Al₆RhBa [P4/mmm] / hybrid DFT (HSE06) / density of states within about 0.4 eV of the Fermi level 0.307 states/eV per atom
ordered Ba₀.₅Sr₀.₅Co₂O₃ [C2/m] / DFT (r2SCAN) / largest spin moment on one atom 0.919 μB
Pt7Pd2 [P-31m], (0001) surface, 6.8 Å film / DFT (r2SCAN) / mean distance to the nearest neighbour 2.764 Å / distance between the film's outermost nuclei 4.555 Å / shortest distance between two atoms 2.758 Å
Cu₂Pt₃Co [Pmm2] / hybrid DFT (HSE06) / net magnetic moment 0.48 μB per atom
VTc [Pm-3m], Cd substituting for Tc, 1 in 16 / DFT-LDA / density of states within about 0.4 eV of the Fermi level 0.649 states/eV per atom
In₃La₅O [Fmmm], Fe(In) center (9-fold site), substitution level 1/12 / DFT (r2SCAN) / lattice constant a 12.04 Å / lattice constant b 12.39 Å / lattice constant c 14.74 Å / change in volume per atom -1.067 %
(100)-oriented Zn₂Ge₃O₈ surface [C2/m], t_film = 4.8 Å / DFT (r2SCAN) / ionization potential 6.62 eV
AuHf₄C₂S [P-6m2] / hybrid DFT (HSE06) / density of states within about 0.4 eV of the Fermi level 0.367 states/eV per atom
(11-20)-oriented MnNaCs₂H₆ surface [P-3m1], t_film = 12.4 Å / hybrid DFT (HSE06) / distance between the film's outermost nuclei 11.36 Å / shortest distance between two atoms 1.654 Å
(100)-oriented Cu₉ScCa₂ surface [C2/m], t_film = 8.2 Å / r2SCAN+D3(BJ)-ATM / work function 3.21 eV
Ti₃Hf₃GeSi₂ [P31m], Zr(Hf) center, substitution level 1/9 / PET-MAD-S 1.6 (machine-learned potential) / substitution energy -0.18 eV
GaZnAgTe₃ [P1] / DFT (r2SCAN) / mean electron effective mass 0.08 electron masses